Compound	Symmetry	Functional	Mean distance from the Cs site to its 8 nearest neighbours [Å]
Cs2Li2PtO4	C2/m	r2SCAN meta-GGA	3.085